{"compound": "monoclinic HfO₂(001) (aminated, bridging NH₂: 3.8 nm⁻², bridging OH: 3.8 nm⁻²)", "system": "reaction N-H* + RuO4 → N-RuO3(OH)* (with one of the surface's N pulled off it and onto the Ru in the product's settled form), 1.06 nm² supercell", "method": "optB88-vdW//r2SCAN+rVV10", "remark": "r2SCAN+rVV10 missed its lab check on barriers; includes a rearrangement of the surface; the slab has a lower form", "transition-state energy relative to the adsorbed state [eV]": 1.60}
{"compound": "bare TiN(100) surface", "system": "reaction Ru(EtCp)2 → C14H17Ru* + H* (by C-H scission, on the surface's metal atoms; Ru(EtCp)2 = bis(ethylcyclopentadienyl)ruthenium) at a full inhibitor layer of octylphosphonic acid (bound by OctPO3H2 → PC8H18O3* + ½ H2; 5.0 per nm²), 1.78 nm² supercell", "method": "r2SCAN+rVV10", "remark": "not checked against measurements; from a constrained structure, not a true saddle; its electronic state is in doubt", "transition-state energy relative to the adsorbed state [eV]": 3.39}
{"compound": "(101) surface of α-cristobalite SiO₂ at a coverage of 4.9 NH₂ nm⁻²", "system": "reaction N-H* + Ru(tmm)(CO)3 → N-Ru(CO)3(tmm·H)* (Ru(tmm)(CO)3 = tricarbonyl(trimethylenemethane)ruthenium), 1.63 nm² supercell", "method": "rev-vdW-DF2//r2SCAN+rVV10", "remark": "r2SCAN+rVV10 missed its lab check on barriers; a lower path may exist; the slab has a lower form; the surface is metastable, as it has a lower form", "transition-state energy relative to the adsorbed state [eV]": 1.11, "apparent barrier (transition state vs. separated reactants) [eV]": 0.64}